DFT results

r²SCAN gives an O atom (bonded to 1 In and 3 Zn; 3.23 Å from the defect) at an O vacancy holding two H (charge +2; as one H on metal and a hydroxyl; the missing O was bonded to 2 In and 2 Zn; nearest metals Zn at 1.8 Å, Zn at 2.3 Å, In at 2.5 Å, In at 2.6 Å and Zn at 2.8 Å) in indium zinc oxide (amorphous, 1 In per 3 Zn) (remark: such values missed their lab check; a learned potential made the glass) a C_Q (e²qQ/h) of ¹⁷O of -1.77 MHz and a ηQ of 0.40.

HSE06 on r²SCAN geometries gives an O atom (bonded to 3 In and 1 Zn; 3.50 Å from the defect) (the lower in coupling of 2 such) at an O vacancy (charge 0; the missing O was bonded to 2 In and 1 Ga; nearest metals Ga at 1.6 Å, In at 1.7 Å, In at 2.2 Å, Zn at 3.8 Å and In at 3.9 Å) in a-InGaZnO (In:Ga:Zn = 2:1:1) (remark: such values missed their lab check; a learned potential made the glass) a C_Q (e²qQ/h) of ¹⁷O of 2.20 MHz.

LAK on r²SCAN geometries predicts that an O atom (bonded to 2 Ga and 2 Zn; to 2 Ga and 1 Zn without the defect; 3.02 Å from the defect) at interstitial H (charge -1; as a hydroxyl; nearest metals Ga at 2.4 Å, Zn at 2.4 Å, Zn at 2.6 Å, Zn at 2.7 Å and Zn at 2.9 Å) in a-InGaZnO (In:Ga:Zn = 2:1:2) (remark: such values missed their lab check; a learned potential made the glass; metals trap two of the electrons, and in HSE06 such forms are almost never as stable as charge +1; includes a lasting rearrangement of the glass) has a C_Q (e²qQ/h) of ¹⁷O of 3.77 MHz.

LAK on r²SCAN geometries gives an O atom (bonded to 2 Ga and 1 Zn; 2.86 Å from the defect) at an O vacancy holding one H (charge -1; as H on metal; the missing O was bonded to 1 In, 1 Ga and 1 Zn; nearest metals In at 2.0 Å, Zn at 2.0 Å, Ga at 2.0 Å, Ga at 3.0 Å and Zn at 3.7 Å) in a-InGaZnO4 at a low density of 4.75 g/cm³ (remark: such values missed their lab check; a learned potential made the glass; it may ionize in a larger cell; metals trap two of the electrons, and in HSE06 such forms are almost never as stable as charge +1) a C_Q (e²qQ/h) of ¹⁷O of 4.45 MHz.